polar o-phase (Pca21) HfO$_{2}$ (101) film with 8 layers of metal ions and vacuum on both sides, polar axis c, with 3 × (O added as a peroxide) on each face per 36 Å² cell; r2SCAN on r2SCAN+rVV10 geometries (remark: not checked against measurements); bulk energy difference ΔE, parent phase minus monoclinic (P21/c) phase 61.7 meV per cation
T-phase (P42/nmc) ZrO$_{2}$ (110) film with 6 layers of metal ions and vacuum on both sides, indexed on a 3.6 × 3.6 × 5.2 Å cell, with 2 NH3 taken up on each face per 26 Å² cell; r2SCAN on r2SCAN+rVV10 geometries (remark: not checked against measurements); bulk energy difference ΔE, parent phase minus monoclinic (P21/c) phase 79.8 meV per cation
a free-standing (101) film of 7 cation layers cut from polar orthorhombic (Pca21) Hf0.5Zr0.5O2, polar axis c, Hf and Zr in alternate planes, bare; LDA on r2SCAN+rVV10 geometries (remark: not checked against measurements); bulk energy difference ΔE, parent phase minus monoclinic (P21/c) phase 43.3 meV per cation; E$_{vac}$ at the face with positive polarisation charge referenced to E$_{vac}$ at the face with negative polarisation charge -1.76 eV